Simulation summary

compound, symmetry, system, theory, remark, result
low-density amorphous structure of InGaZnO₄ at 4.75 grams per cubic centimetre, -, "Zn atom (bonded to 4 O; 3.77 Å from the defect) at interstitial H (charge -1; as a hydroxyl; nearest metals Ga at 2.3 Å, Zn at 2.5 Å, Ga at 2.7 Å, Ga at 2.8 Å and Zn at 3.0 Å)", HSE06 on r2SCAN geometries, "such values missed their lab check; a learned potential made the glass; it may ionize in a larger cell; metals trap two of the electrons, and in HSE06 such forms are almost never as stable as charge +1; includes a lasting rearrangement of the glass", ⁶⁷Zn quadrupole coupling C_Q (eQV_zz/h) 38.8 MHz
gas-phase reaction Ag(hfac)(py) → Ag(hfac) + pyridine, -, "hfac: hexafluoroacetylacetonato, py: pyridine", a collision-limit estimate on ωB97M(2)//PBE0-D3(BJ), not checked against measurements, log10 of the upper limit to the high-pressure-limit rate constant (s⁻¹) at 200 °C 4.9; log10 of the upper limit to the high-pressure-limit rate constant (s⁻¹) at 300 °C 7.3; log10 of the upper limit to the high-pressure-limit rate constant (s⁻¹) at 400 °C 9.0
the gas-phase dissociative ionization e⁻ + RuH2(CO) → RuH2 + CO⁺ + 2 e⁻, -, -, PBE0-D3(BJ)//ωB97X-D3(BJ), not checked against measurements, 0 K thermochemical threshold energy 16.52 eV
"polar o-ZrO₂ (Pca2_1) with a cation sublattice that is 12.5% Nb and 3.12% vacant, the vacancies compensating the Nb", -, "stress-free, one Zr₂₇Nb₄O₆₄ SQS, monodomain, 1 = long axis, 3 = polarization direction with fluorite as the nonpolar reference", r2SCAN+rVV10, not checked against measurements, elastic stiffness C11 315 GPa; elastic stiffness C22 333 GPa; elastic stiffness C33 331 GPa; elastic stiffness C23 100 GPa; elastic stiffness C13 80 GPa; elastic stiffness C12 110 GPa
gas-phase reaction GeH3(NEtMe) → GeH4 + MeN=CHMe, -, -, transition-state theory on PBE0-D3(BJ), not checked against measurements, log10 of the high-pressure-limit unimolecular rate constant k∞ in s⁻¹ at 200 °C -19.5; log10 of the high-pressure-limit unimolecular rate constant k∞ in s⁻¹ at 300 °C -13.7; log10 of the high-pressure-limit unimolecular rate constant k∞ in s⁻¹ at 400 °C -9.6
the reaction Ir(CH2CHCH2)* + O* → Ir(CH2CHCH)* + OH* on Ir(111), -, -, optB88-vdW//rev-vdW-DF2, this method puts whole depositions too far uphill, ΔE of reaction with adsorbates at infinite separation 0.58 eV
clean (0001) facet of Ru, -, "benzoic acid adsorbed, lateral cell area 1.01 nm², under 10 Pa of gas", transition-state theory on optB88-vdW//r2SCAN+rVV10, not checked against measurements, "log₁₀ of the equilibrium fractional surface coverage of the undissociated molecule at 250 °C, reactions excluded 0.0"
bond scission in a free PH₂(CF₃) molecule to form PH₂ and CF₃, -, -, B2GP-PLYP-D3(BJ)//ωB97X-D3(BJ), not checked against measurements, bond dissociation energy (BDE) at 0 K 2.97 eV
Σ29 (423)[11-2] symmetric tilt grain boundary in diamond-cubic Ge, -, -, GGA-PBEsol, not checked against measurements; a lower structure may exist; may depend on the cell's size, γGB 0.574 J/m2
sinoite (disilicon dinitride oxide), -, "H interstitial defect, charge -1, atom: Si with 1 H at 1.52 Å, 1 O at 1.66 Å and 3 N at 1.77 to 1.98 Å, 1.5 Å from the defect", r²SCAN, -, ground-state Bader charge of Si 3.06 e; change in Si Bader charge relative to the perfect crystal -0.07 e
diamond cubic elemental silicon, -, "substitutional Cu dopant, charge -2, spin 1/2, about Cs symmetry, nucleus: Si with 1 Cu at 2.27 Å and 3 Si at 2.33 to 2.37 Å, 3.61 Å from the atom with the most spin, mean of 2 alike", r2SCAN on HSE06 geometries, the isotropic part lacks core polarization, ²⁹Si isotropic hf coupling (Axx + Ayy + Azz)/3 -46.0 MHz; ²⁹Si anisotropic HFCC A_aniso (A∥ = A_iso + 2A_aniso) -7.26 MHz
"HfO₂(-111) (monoclinic, hydroxylated, terminal OH 2.3/nm², bridging OH 2.3/nm²)", -, "band of the bend of OH bonded to two Hf (mixed with the torsion of OH bonded to Hf; the 4th highest in wavenumber of 5 such; one mode per cell) at the reacting site after the step O-H* + HfI4 → O-HfI3* + HI, computational cell 1.3 nm² in area", rev-vdW-DF2, such values missed their lab check in r2SCAN+rVV10; the product may have lower forms, ν̃_harm 636 cm^-1
SiMe3Cl adsorbed on amorphous Si3N4 with 4.3 NH2 and 4.3 NH per nm², -, "undissociated, 0.86 molecules/nm²", RPBE-D3//r2SCAN+rVV10, "not checked against measurements; one small patch, and a learned potential made the glass; the surface is metastable, as it has a lower form", adsorbate binding energy Eb (more negative = stronger binding) -0.57 eV
"GeH₂(GeH₃)-GeH₃ + F⁻ reaction in water (Ge-Ge cleavage, Ge cluster model)", -, "with 3 extra water molecules treated explicitly, 1 mol L⁻¹ etchant, direct pathway involving no adduct", ωB97M-V/SMD//B3LYP-D4, this method missed its lab check, free energy of the pre-reaction complex with respect to the isolated reactants at 25 °C 35.4 kJ/mol; Gibbs free energy change from the separated reactants to the bond-cleaved intermediate bearing a new group on the central atom at 25 °C 134.2 kJ/mol; Gibbs free energy of TS2 (Ge–O bond formation with H transfer) relative to the separated reactants at 25 °C 159.2 kJ/mol; free energy of the product complex with respect to the isolated reactants at 25 °C 67.2 kJ/mol
one Ne atom on free-standing monolayer 1H-WS2 with one S vacancy in the upper face, -, in its physisorption well on the upper side, HSE06-D3(BJ) on r2SCAN+rVV10 geometries, -, calculated band gap at Γ for a periodic sheet of 80 atoms 1.93 eV
amorphous indium gallium zinc oxide with an atomic ratio of In:Ga:Zn = 5:1:6, -, "mean spectrum of 32 random O atoms, pristine, broadened by 1 eV, energies aligned to the experimental peak of ZnO", LAK with a full core hole on r2SCAN geometries, not checked against measurements; a learned potential made the glass, maximum cross section σ_max of the sole O K-edge absorption peak 0.89 Mb
HfWSi, Pnma, "after r2SCAN structural relaxation, unit cell with b < a < c", LAK, -, areal ballistic conductance for transport normal to the (001) plane 0.355 ×10¹⁵ S/m²; areal ballistic conductance for transport normal to the (100) plane 0.413 ×10¹⁵ S/m²; areal ballistic conductance for transport normal to the (010) plane 0.298 ×10¹⁵ S/m²; areal ballistic conductance for transport normal to the (110) plane 0.319 ×10¹⁵ S/m²; areal ballistic conductance for transport normal to the (101) plane 0.385 ×10¹⁵ S/m²; areal ballistic conductance for transport normal to the (011) plane 0.299 ×10¹⁵ S/m²
gaseous IrI(CO), -, name: carbonyliodoiridium, CCSD(T)//ωB97X-D3(BJ), not checked against measurements; a ground state's spin is unsure, vertical ionization energy 8.84 eV; adiabatic ionization energy 8.54 eV; adiabatic electron affinity (AEA) 3.45 eV
amorphous SiO₂ with 4.1 OH groups/nm², -, "C atom (in C11H24N3Zr; bonded to 3 H and N; C-N 1.44 Å; one of 2 alike) of reacted ZrCp(NMe2)3 (turned into C11H24N3Zr (with H from the slab, on O)), at a coverage of 0.69/nm²", PBEsol ΔSCF on r2SCAN+rVV10 geometries, "its lab check passed, but had no case like this; one small patch, and a learned potential made the glass; the surface is metastable, as it has a lower form; other products may be lower", binding energy Eb of the carbon 1s level with respect to the vacuum level of the surface without adsorbates (calibrated to one measured line) 290.37 eV
reaction Cu(hfac)* + O* → Cu(CF3C(O)CC(CF3)O)* + OH* on Cu(111), -, hfac: hexafluoroacetylacetonate, optB88-vdW//rev-vdW-DF2, the same calculation in rev-vdW-DF2 missed its lab check, reaction barrier referenced to the separately adsorbed reactants 1.69 eV
Li2PtIn, F-43m, r2SCAN structure, LAK, -, "product of bulk resistivity and electron mean free path, ρ₀λ, for constant mean free path 9.44 ×10⁻¹⁶ Ω m²"
"Al₂O₃(0001) (α phase, clean surface)", -, "ordered monolayer of the sulfonic acid C8H18O3S (R-SO3H → RSO3* + H*, R = octyl, H* on a surface anion)", BEEF-vdW on rev-vdW-DF2 geometries, "not checked against measurements; a small difference, which magnifies errors", differential reaction energy per molecule from 2.56 to 3.41 molecules/nm² (negative = favorable) -3.1 eV; differential reaction energy per molecule from 3.41 to 5.11 molecules/nm² (negative = favorable) -0.7 eV
MoOCl₄* + H* → MoOCl₃* + HCl* on the Si-terminated (10-11) surface of hexagonal MoSi₂, -, -, rev-vdW-DF2, "this method missed its lab check; only an estimate, as no saddle converged", reaction barrier referenced to the separately adsorbed reactants 1.85 eV
an isolated pair of neutral As and Ir atoms, -, "lowest electronic state found, relative to the separate atoms", scalar-relativistic PBE0, not checked against measurements, interatomic potential at 0.35 Å 8714.0 eV; interatomic potential at 0.4 Å 5960.0 eV; interatomic potential at 0.45 Å 4205.0 eV; interatomic potential at 0.5 Å 3011.5 eV; interatomic potential at 0.6 Å 1572.7 eV; interatomic potential at 0.7 Å 874.3 eV